At the r2SCAN+rVV10 level, Hg11Ga4As4Br16 (space group C2/m) shows an energy above the convex hull of 0.0 meV atom⁻¹, a cohesive energy E_c of 2.20 eV atom⁻¹, a density of 6.05 g/cc and a SOC-corrected formation energy of -0.594 eV atom⁻¹.
At the DFT-r2SCAN level, KZn2AcF8 (space group I-4, No. 82) shows an energy above the convex hull of 74 meV atom⁻¹, a cohesive energy E_c of 4.48 eV atom⁻¹, a density of 4.88 g/cc and a SOC-corrected formation energy of -3.279 eV atom⁻¹.